Calculated properties

At the r2SCAN+rVV10 level, Pb2SnSSe2 in P-3m1 shows a volume of 27.3 Å³/atom.
At the HSE06 level, Na$_3$AlGa$_2$O$_6$ in C2/m, #12 shows a volume of 10.0 Å³/atom.
At the HSE06 level, Rh$_2$PdSi$_2$ in P4/mbm, #127 shows a volume of 13.2 Å³/atom.
At the rev-vdW-DF2 level, TeSbBr in P3m1, #156 shows a volume of 33.0 Å³/atom.